Computed values

Q: What does r2SCAN+rVV10 give for B4As3S4 in P-3?
A: The volume is 18.0 Å³/atom.

Task: estimate the r2SCANh result for Mg45Cd3N32 in R3.
Answer: computed band gap with spin-orbit coupling 2.46 eV, density 3.15 g/cm³ and energy above competing phases 32 meV/atom

Q: What does r²SCAN give for La2Bi4Sn6O21 in Fdd2?
A: The density is 7.78 g/cm³, the energy above competing phases is -1 meV/atom and the cohesive energy is 4.94 eV/atom.

Q: What does r2SCAN+rVV10 give for LiMg2CdAlS5(051) in C2?
A: The surface energy is 0.80 J/m2.

Task: estimate the r²SCAN result for the (111) surface of NiGaSn in Cmce (no spin).
Answer: surface energy 0.79 J/m2

Task: estimate the r²SCAN result for Hf3Os2Tl in P4/mmm.
Answer: bulk modulus 141 GPa

Task: estimate the r²SCAN result for Ti3Ga2N2 in P-3m1.
Answer: formation energy -1.30 eV/atom

Task: estimate the r²SCAN result for Ba23SrBi15O60(NO4) in R3m.
Answer: magnetic moment 0.00 μB/atom

Q: What does r2SCAN+rVV10 give for Nowotny–Juza LiZnP?
A: The bulk modulus is 72 GPa.

Q: What does r²SCAN give for Ru9Al7 in Pm-3m?
A: The density is 8.51 g/cm³, the energy above competing phases is 18 meV/atom, the cohesive energy is 5.72 eV/atom and the states at Fermi level is 0.68 per eV per atom.

Q: What does r2SCAN+rVV10 give for RbIn9As8Te2 in I-4m2?
A: The density is 5.48 g/cm³, the energy above competing phases is 11 meV/atom and the cohesive energy is 3.16 eV/atom.

Q: What does r²SCAN give for Zr3O in R32?
A: The formation energy is -1.52 eV/atom.

Q: What does r2SCAN+rVV10 give for the (010) surface of BaRhPdBi2 in P21/m?
A: The surface energy is 0.87 J/m2.

Q: What does r²SCAN give for NdMg2Ni9 in R-3m?
A: The shear modulus is 69 GPa and the Young's modulus is 178 GPa.

Q: What does r²SCAN give for Zr8Ga3Ge11AsTe in Amm2?
A: The mean surface energy of the equilibrium shape is 0.80 J/m², the share of the equilibrium shape on its main form of face is 59 %, the flatness of the equilibrium shape is 2.97, the elongation of the equilibrium shape is 1.17, the sphericity of the equilibrium shape is 0.74 and the formation energy of a 5 nm particle is -0.531 eV per atom.

Task: estimate the r²SCAN result for C14 ZrAl2.
Answer: mean energy of a set of vacancies 1.93 eV

Task: estimate the r²SCAN result for VMn5RhIr5Pd in I4mm.
Answer: formation energy -0.45 eV/atom

Task: estimate the the study of a defect (r2SCAN+rVV10, against HSE06's band edges) result for the point defect Si_P in ordered In0.5Ga0.25Al0.25P in I-4.
Answer: defect's formation energy in mid-gap, under the growth that favours it 1.01 eV

Q: What does r²SCAN give for Mg3AsN in P63/mmc?
A: The density is 3.48 g/cm³, the energy above competing phases is 94 meV/atom and the cohesive energy is 3.36 eV/atom.

Q: What does r²SCAN give for AgPd3S4 in Cmmm?
A: The magnetic moment is 0.00 μB/atom.

Task: estimate the r²SCAN result for Ba3O(TeO3)2 in P2/c.
Answer: density 5.25 g/cm³, energy above competing phases 81 meV/atom and cohesive energy 4.73 eV/atom

Task: estimate the r²SCAN result for ReOsAlSi2 in I4mm.
Answer: bulk modulus 247 GPa

Task: estimate the r²SCAN result for NaGdPd14S16 in C2 (remark: the magnetic order is undecided).
Answer: largest atomic moment 6.94 μB, magnetisation 0.14 T and lead of parallel spins over the best other order 0.0 meV per magnetic atom

Q: What does r2SCAN+rVV10 give for RbY2AsTe2 in P-3m1?
A: The shear modulus is 28 GPa and the Young's modulus is 69 GPa.

Task: estimate the r2SCAN+rVV10 result for ZnInGaS4 in I-4.
Answer: density 4.08 g/cm³, energy above competing phases 19 meV/atom and cohesive energy 3.66 eV/atom

Task: estimate the HSE result for Zn3BeAl8O16 in I-42d.
Answer: computed band gap 6.43 eV

Task: estimate the r²SCAN result for HgBe7Te8 in Pm.
Answer: volume 24.1 Å³/atom

Task: estimate the HSE result for K2CaZrTe4 in P2/m.
Answer: computed band gap 0.79 eV

Q: What does r2SCANh give for Sr2MnGe3(PO4)6 in P-1 (remark: the magnetic order is undecided)?
A: The largest atomic moment is 4.38 μB, the magnetisation is 0.14 T and the lead of parallel spins over the best other order is 0.0 meV per magnetic atom.

Task: estimate the HSE result for LaB3O6 in C2/c.
Answer: magnetic moment 0.00 μB/atom

Task: estimate the r²SCAN result for ThNi2Ir3(21-32) in P6/mmm (spin-paired calculation).
Answer: surface energy 2.39 J/m2

Task: estimate the r2SCAN+rVV10 result for ordered Na0.75Li0.25CO2 in P-1.
Answer: computed band gap 3.55 eV